Computed values

## amorphous InGaZnO4, In atom (neighbours O at 2.03, 2.13, 2.15, 2.15 and 2.17 Å; nearest metal Ga at 2.93 Å; 2.33 Å from the defect) at an O vacancy (charge +1; the missing O was bonded to 3 In and 1 Ga; nearest metals In at 2.1 Å, In at 2.2 Å, In at 2.3 Å, Ga at 2.3 Å and Ga at 3.3 Å)
DFT-r2SCAN results
remark: a learned potential made the glass; it may ionize in a larger cell; this form is never the stable one in HSE06
s contribution to the local spin moment in the PAW sphere: 0.008 electrons
p spin population ρ_p inside the atom's PAW sphere: 0.004 electrons
d-orbital spin population in the atom's PAW sphere: 0.002 electrons